DFT results

[r²SCAN+rVV10 with HSE06 band edges] Rb2AgAs3Se6 [P21/c], Ag on As's site, site 4e at 0.28 0.09 0.65: PL band width W(300 K) for hole capture by the -2 state = 0.26 eV
[r²SCAN+rVV10] Zr2NbS6 [C2/m]: layer exfoliation energy = 20.3 meV Å⁻², exfoliation energy per atom = 75 meV atom⁻¹, exfoliation energy for a more favorable stacking order = 20.6 meV Å⁻², Fermi-level DOS of the isolated layer = 0.33 per eV per atom, monolayer WF = 5.51 eV
[r2SCAN meta-GGA] Hf₂CuSb₃ [No. 115], (100) facet, top layer a half layer of HfSb₂, then HfCuSb: outward displacement of the outermost Hf atoms relative to the slab centre = -1.15 Å
[r²SCAN with HSE06 band edges] CdGa₄P₄S [No. 160], phosphorus vacancy (VP), Wyck. 3a, frac. coords. 0 0 0.05, most defect-favoring growth limit (remark: further charges may be stable): formation energy in the -3 charge state with the Fermi level at the valence band maximum = 8.31 eV
[r2SCAN meta-GGA] silver indium pyrophosphate (AgInP₂O₇) [No. 14]: formation enthalpy = -2.04 eV/atom
[r2SCAN meta-GGA] CeCu₂Zn₃ [No. 191], (101̄1) facet, top layer a half layer of Zn, then Cu: vacuum work function = 3.96 eV
[r²SCAN with HSE06 band edges] BaSm₂PtO₅ [No. 127], barium vacancy (VBa) (remark: further charges may be stable; 4f levels left out): (−/2−) charge transition level above the VBM = 0.84 eV, (−/2−) charge transition level below the CBM = 3.06 eV
[r²SCAN with HSE06 band edges] Sr₂CaBN₃ [No. 123]: p-type limit of E_F − E_V = 0.65 eV, n-type doping limit below the CBM = -0.26 eV